The reaction Hf(Me2amd)* + 3 F* → Hf vacancy + HfF3(Me2amd)(g) (Me2amd = N,N'-dimethylacetamidinate) at a top Hf atom (originally bonded to 5 F and 1 O) on amorphous HfO2 with 6.7 F per nm² (1.19 nm² cell) was studied in HSE06-D3(BJ)//r2SCAN+rVV10 (remark: not checked against measurements; one patch of a glass that a learned potential made; the surface is metastable, as it has a lower form), where its desorption energy of the etch product equals 4.22 eV.
The reaction La(Me2amd)2* + F* → La vacancy + LaF(Me2amd)2(g) (Me2amd = N,N'-dimethylacetamidinate) at a top La atom (originally bonded to 9 F) on LaF3(0001) surface (surface unit cell of 1.33 nm²) was studied in RPBE//r2SCAN+rVV10 (remark: not checked against measurements; a state may be metastable), where its desorption energy of the etch product equals 0.86 eV.
The reaction Sn(acac)* + 3 F* → Sn vacancy + SnF3(acac)(g) at a top Sn atom (originally bonded to 5 O and 1 F) on rutile SnO2(110) fluorinated to a coverage of 9.3 F atoms/nm² (surface unit cell of 1.29 nm²) was studied in HSE06-D3(BJ)//r2SCAN+rVV10 (remark: not checked against measurements; sensitive to the slab's thickness), where its desorption energy of the etch product equals 5.22 eV.
Within r2SCAN+rVV10, the reaction Mg(py)* + 2 F* → Mg vacancy + MgF2(py)(g) (py = pyridine) at a top Mg atom (originally bonded to 5 F) on MgF2(110) (1.58 nm² cell) (remark: not checked against measurements) is found to have a desorption energy of the etch product of 6.23 eV.
Within HSE06-D3(BJ)//r2SCAN+rVV10, the reaction Sc(CH3)* + 2 F* → Sc vacancy + ScF2(CH3)(g) at a top Sc atom (originally bonded to 5 F) on 5-coordinated surface site of ScF3 (100) (surface unit cell of 1.62 nm²) (remark: not checked against measurements; a state may be metastable; the vacancy's form may be peculiar to r2SCAN+rVV10) is found to have a desorption energy of the etch product of 5.44 eV.
The reaction InCl3(TMEDA)* + 3 H* (on O) → In vacancy holding 3 H + InCl3(TMEDA)(g) (TMEDA = tetramethylethylenediamine) at a top In atom (originally bonded to 5 O) on pristine bixbyite In2O3(111) surface (surface unit cell of 1.78 nm²) was studied in RPBE//r2SCAN+rVV10 (remark: not checked against measurements; a state may be metastable; the last uptake includes an O atom's return to its site), where its desorption energy of the etch product equals 0.60 eV.
Within r2SCAN+rVV10, the reaction Zn(hfac)2* + 2 H* (on O) → Zn vacancy holding 2 H + Zn(hfac)2(g) at a top Zn atom (originally bonded to 3 O) on wurtzite-type ZnO(10-10), clean surface (surface unit cell of 1.34 nm²) (remark: not checked against measurements; a state may be metastable; a structure isn't fully relaxed; crowded by its periodic images) is found to have a desorption energy of the etch product of 3.31 eV.
The reaction ZrBr3* + F* → Zr vacancy + ZrFBr3(g) at a top Zr atom (originally bonded to 6 F) on β-ZrF4(-111) (1.80 nm² cell) was studied in HSE06-D3(BJ)//r2SCAN+rVV10 (remark: not checked against measurements; a state may be metastable), where its desorption energy of the etch product equals 1.90 eV.
Within RPBE//r2SCAN+rVV10, the reaction Mg(CO)2* + 2 Cl* → Mg vacancy + MgCl2(CO)2(g) at a top Mg atom (originally bonded to 5 Cl) on MgCl2(10-14) (1.56 nm² cell) (remark: not checked against measurements; a state may be metastable) is found to have a desorption energy of the etch product of 0.83 eV.
Within ωB97M-V//r2SCAN+rVV10, the reaction Ni* + 2 F* → Ni vacancy + NiF2(g) at a top Ni atom (originally bonded to 5 F) on NiF2(110) (1.20 nm² cell) (remark: not checked against measurements) is found to have a desorption energy of the etch product of 5.61 eV.
The reaction GaCl2* + F* → Ga vacancy + GaFCl2(g) at a top Ga atom (originally bonded to 3 F and 2 O) on fluorinated β-Ga2O3 (010) surface with an F coverage of 11.6 nm⁻² (surface unit cell of 1.37 nm²) was studied in r2SCAN+rVV10 (remark: not checked against measurements; a state may be metastable; the surface is metastable, as it has a lower form), where its desorption energy of the etch product equals 4.56 eV.
The reaction Al(py)* + 3 F* → Al vacancy + AlF3(py)(g) (py = pyridine) at a top Al atom (originally bonded to 5 F) on alpha-AlF3(11-20) (surface unit cell of 1.39 nm²) was studied in rev-vdW-DF2//r2SCAN+rVV10 (remark: not checked against measurements), where its desorption energy of the etch product equals 3.56 eV.
Within HSE06-D3(BJ)//r2SCAN+rVV10, the reaction In(Me2amd)3* → In vacancy + In(Me2amd)3(g) (Me2amd = N,N'-dimethylacetamidinate) at a top In atom (originally bonded to 6 F) on InF3(01-12) surface (surface unit cell of 1.17 nm²) (remark: not checked against measurements; a state may be metastable; crowded by its periodic images) is found to have a desorption energy of the etch product of 3.81 eV.
The reaction Hf(hfac)4* → Hf vacancy + Hf(hfac)4(g) at a top Hf atom (originally bonded to already come out onto the surface, 6.3 Å from its site, and has 6 F) on fluorinated m-HfO2(-111), F areal density 18.3 × 10¹⁴ cm⁻² (reconstructed surface, 1.31 nm² cell) was studied in r2SCAN+rVV10 (remark: not checked against measurements; crowded by its periodic images; the surface has many rebuilt forms, and lower ones may exist; the surface is metastable, as it has a lower form), where its desorption energy of the etch product equals 3.09 eV.
The reaction Ga(CH3)3* → Ga vacancy + Ga(CH3)3(g) at a top Ga atom (originally bonded to 6 F) on GaF3(01-12) at its sixfold site (2.01 nm² cell) was studied in HSE06-D3(BJ)//r2SCAN+rVV10 (remark: not checked against measurements; a state may be metastable), where its desorption energy of the etch product equals 2.84 eV.
Within r2SCAN+rVV10, the reaction Ti* + 4 F* → Ti vacancy + TiF4(g) at a top Ti atom (originally bonded to 4 O and 2 F) on fluorinated anatase TiO2(101) at an F density of 10.3 per nm² (surface unit cell of 1.16 nm²) (remark: not checked against measurements) is found to have a desorption energy of the etch product of 3.58 eV.
Within RPBE//r2SCAN+rVV10, the reaction Sr(py)* + 2 F* → Sr vacancy + SrF2(py)(g) (py = pyridine) at a top Sr atom (originally bonded to 7 F) on SrF2(111) surface (surface unit cell of 1.29 nm²) (remark: not checked against measurements) is found to have a desorption energy of the etch product of 4.47 eV.
The reaction Hf(hfac)* + 3 F* → Hf vacancy + HfF3(hfac)(g) at a top Hf atom (originally bonded to 6 F) on amorphous HfF4 (1.39 nm² cell) was studied in r2SCAN+rVV10 (remark: not checked against measurements; one site of one small amorphous model), where its desorption energy of the etch product equals 3.50 eV.
Within r2SCAN+rVV10, the reaction Al(py)2* + 3 F* → Al vacancy + AlF3(py)2(g) (py = pyridine) at a top Al atom (originally bonded to 4 F and 2 O) on amorphous AlOF (reconstructed surface, 1.39 nm² cell) (remark: not checked against measurements; a state may be metastable; crowded by its periodic images; one site of one small amorphous model) is found to have a desorption energy of the etch product of 3.41 eV.
The reaction Ni(hfac)* + Cl* → Ni vacancy + NiCl(hfac)(g) at a top Ni atom (originally bonded to 5 Cl) on NiCl2(10-14) surface (surface unit cell of 1.44 nm²) was studied in ωB97M-V//r2SCAN+rVV10 (remark: not checked against measurements), where its desorption energy of the etch product equals 2.88 eV.
Within HSE06-D3(BJ)//r2SCAN+rVV10, the reaction Hf(hfac)4* → Hf vacancy + Hf(hfac)4(g) at a top Hf atom (originally bonded to 6 F) on amorphous HfOF2 (surface unit cell of 1.39 nm²) (remark: not checked against measurements; a state may be metastable; crowded by its periodic images; one site of one small amorphous model) is found to have a desorption energy of the etch product of 1.40 eV.
The reaction La(acac)2* + Cl* → La vacancy + LaCl(acac)2(g) at a top La atom (originally bonded to 8 Cl) on LaCl3(10-10) surface (surface unit cell of 1.96 nm²) was studied in rev-vdW-DF2//r2SCAN+rVV10 (remark: not checked against measurements), where its desorption energy of the etch product equals 4.10 eV.
Within r2SCAN+rVV10, the reaction Mn(hfac)* + Cl* → Mn vacancy + MnCl(hfac)(g) at a top Mn atom (originally bonded to 5 Cl) on MnCl2(10-14) (1.58 nm² cell) (remark: not checked against measurements) is found to have a desorption energy of the etch product of 2.36 eV.
The reaction Hf(NMe2)3* + F* → Hf vacancy + HfF(NMe2)3(g) at a top Hf atom (originally bonded to 6 F) on HfF4(100) (1.52 nm² cell) was studied in r2SCAN+rVV10 (remark: not checked against measurements; a state may be metastable), where its desorption energy of the etch product equals 3.31 eV.
Within r2SCAN+rVV10, the reaction Ni(CH3COO)2* + 2 H* (on O) → Ni vacancy holding 2 H + Ni(CH3COO)2(g) at a top Ni atom (originally bonded to 5 O) on bare NiO(100) (1.38 nm² cell) (remark: not checked against measurements; a structure isn't fully relaxed; another spin state is close in energy) is found to have a desorption energy of the etch product of 3.27 eV.
The reaction Cd(hfac)* + F* → Cd vacancy + CdF(hfac)(g) at a top Cd atom (originally bonded to 7 F) on CdF2(111) surface (surface unit cell of 1.50 nm²) was studied in rev-vdW-DF2//r2SCAN+rVV10 (remark: not checked against measurements), where its desorption energy of the etch product equals 3.36 eV.
Within rev-vdW-DF2//r2SCAN+rVV10, the reaction Ru(CO)5* → Ru(CO)5(g) at the added Ru atom (originally bonded to 3 Ru) on Ru(0001) surface with an adatom (surface unit cell of 1.57 nm²) (remark: not checked against measurements; a state may be metastable; its electronic state is in doubt) is found to have a desorption energy of the etch product of 3.03 eV.
Within HSE06-D3(BJ)//r2SCAN+rVV10, the reaction Zn(NMe2)2* → Zn vacancy + Zn(NMe2)2(g) at a top Zn atom (originally bonded to 5 F) on ZnF2(110) surface (surface unit cell of 1.65 nm²) (remark: not checked against measurements; a state may be metastable) is found to have a desorption energy of the etch product of 2.92 eV.
The reaction AlH2* + F* → Al vacancy + AlH2F(g) at a top Al atom (originally bonded to 3 F and 3 O) on surface-fluorinated α-Al2O3(0001), 10.2 F nm⁻² (reconstructed surface, 1.37 nm² cell) was studied in RPBE//r2SCAN+rVV10 (remark: not checked against measurements; a state may be metastable; the starting site has a lower form; the surface has many rebuilt forms, and lower ones may exist), where its desorption energy of the etch product equals 2.31 eV.
Within ωB97M-V//r2SCAN+rVV10, the reaction Sn(acac)3* + F* → Sn vacancy + SnF(acac)3(g) at a top Sn atom (originally bonded to 6 F) on SnF4(001) surface (surface unit cell of 1.65 nm²) (remark: not checked against measurements; a state may be metastable; crowded by its periodic images) is found to have a desorption energy of the etch product of 4.03 eV.
Within HSE06-D3(BJ)//r2SCAN+rVV10, the reaction MgCl2(CO)* + 2 H* (on O) → Mg vacancy holding 2 H + MgCl2(CO)(g) at a top Mg atom (originally bonded to 5 O) on adsorbate-free MgO(100) (surface unit cell of 1.41 nm²) (remark: not checked against measurements; a state may be metastable) is found to have a desorption energy of the etch product of 3.20 eV.
The reaction Cu(hfac)* + Cl* → Cu vacancy + CuCl(hfac)(g) at a top Cu atom (originally bonded to 4 Cl) on CuCl2(001) (1.67 nm² cell) was studied in rev-vdW-DF2//r2SCAN+rVV10 (remark: not checked against measurements; a lower magnetic state may exist; its electronic state is in doubt), where its desorption energy of the etch product equals 1.27 eV.